DFT results

lead feldspar (PbAl2Si2O8) in C2/c; r2SCAN; stiffness matrix element C11: 115 GPa; stiffness matrix element C12: 25.9 GPa; stiffness matrix element C13: 70.1 GPa; stiffness matrix element C22: 172 GPa; stiffness matrix element C23: 48.8 GPa; stiffness matrix element C33: 119 GPa
Y2NiSb in Amm2; r2SCAN; plasma frequency: 2.83 eV; Fermi velocity vF (rms): 3.72 ×10⁵ m/s; resistivity–mean free path product (ρλ): 24.3 ×10⁻¹⁶ Ω m²; minimum plasma frequency: 2.04 eV; maximum plasma frequency: 3.63 eV; product of resistivity and electron mean free path along the most favourable axis: 15.2 ×10⁻¹⁶ Ω m²
Na2CeHfSe4 in P2/m; r²SCAN+rVV10; volume: 24.5 Å^3/atom
BaLa2Cr2O7 in I4/mmm; r²SCAN+U; volume: 13.1 Å^3/atom
CsHfS3 in C2/c; r²SCAN+rVV10; average QTAIM atomic volume of Cs: 36.8 Å3; average QTAIM atomic volume of Hf: 12.5 Å3; average QTAIM atomic volume of S: 31.6 Å3
HfTi3Ni2 in Cmcm; r2SCAN; Bader partial charge averaged over Hf sites: 0.55 e; Bader partial charge averaged over Ti sites: 0.87 e; Bader partial charge averaged over Ni sites: -1.59 e
NbFe4Pd in F-43m; r2SCAN; Fe–Fe nearest-neighbor distance: 2.39 Å; nearest-neighbour bond length d(Fe–Pd): 2.83 Å; nearest-neighbour bond length d(Nb–Fe): 2.83 Å
ScNi2B2 in C2/c; r2SCAN; density of electronic states at εF: 0.53 per eV per atom
CaCoRhB2 in I-4m2; r2SCAN; volume-normalized absorption cross section of a small nanosphere in water (400–700 nm): 18 μm²/μm³; volume-normalized absorption cross section of a small nanosphere in water (700–1350 nm): 9.1 μm²/μm³
LaPd2Al8 in C2/m; r2SCAN; stiffness matrix element C46: -20.7 GPa
Co5Pt4 in I4/mmm; r2SCAN; absolute value of the spin moment μS at the Co site (SOC included): 2.15 μ_B; absolute value of the spin moment μS at the Pt site (SOC included): 0.34 μ_B; net spin magnetisation including spin-orbit coupling: 11.51 μB per formula unit
K3NaTh2O6 in C2/c; HSE06; calculated direct gap Eg^dir: 5.26 eV; calculated band gap including spin-orbit coupling: 5.02 eV; calculated minimum direct band gap with spin-orbit coupling: 5.02 eV
Ba3Ge2P4 in C2/c; r²SCAN+rVV10; shear modulus: 26.5 GPa; Young's modulus E: 66.6 GPa; Poisson's ratio ν: 0.25; mass density: 4.33 g/cm³; modulus of hydrostatic compression: 45.0 GPa; elastic anisotropy index Aᵁ: 0.82
C2H6BaN8O4 in C2/c; r²SCAN+rVV10; Bader partial charge averaged over Ba sites: 1.71 e; Bader partial charge averaged over C sites: 1.88 e; Bader partial charge averaged over O sites: -1.29 e; Bader partial charge averaged over N sites: -0.49 e; Bader partial charge averaged over H sites: 0.60 e
CuSbAsO6 in C2/c; r2SCAN; convex hull distance ΔE_hull: 62 meV atom⁻¹; atomization energy per atom: 4.13 eV/atom; mass density: 6.06 g/cm³; formation energy per atom including spin-orbit coupling: -1.201 eV/atom
Pt5Cu4Al in P4/mmm; r2SCAN; Bader partial charge averaged over Pt sites: -0.76 e; Bader partial charge averaged over Cu sites: 0.39 e; Bader partial charge averaged over Al sites: 2.25 e
Pd8GaTe2 in Immm; r2SCAN; Bader partial charge averaged over Pd sites: -0.16 e; Bader partial charge averaged over Ga sites: 0.71 e; Bader partial charge averaged over Te sites: 0.30 e
Ba2YAlS5 in Cmc21; r²SCAN+rVV10; effective mass of electrons along the crystallographic a axis: 0.31 m0; effective electron mass in the c direction: 0.51 m0; electron m* (∥ b): 1.2 m0
NH4Al(BH4)4 in Fddd; r²SCAN+rVV10; me*: 1.30 m0
Ba3MnTi2O9 in P-3m1; r²SCAN+U; me*: 1.50 m0
YAuZn in P6_3/mmc; r2SCAN; reflectance at a wavelength of 450 nm: 43 %; reflectance at a wavelength of 550 nm: 60 %; reflectance at a wavelength of 633 nm: 60 %; reflectance at a wavelength of 650 nm: 60 %
Zr3Pd3Bi4 in I-43d; r2SCAN; energy spacing of the two uppermost valence bands: 0.00 eV
Sc2Fe6Ge3 in P-62m; r2SCAN; magnitude of e²qQ/h at the Ge site: 25.7 MHz; highest NQR transition frequency for Ge: 4.25 MHz
Li3B7O12 in P-1; r2SCAN; B 2p PDOS per atom integrated over occupied states: 1.1; B 2p-band center vs. VBM (occupied states): -5.25 eV; O 2p PDOS per atom integrated over occupied states: 5.0; O 2p-band center vs. VBM (occupied states): -3.23 eV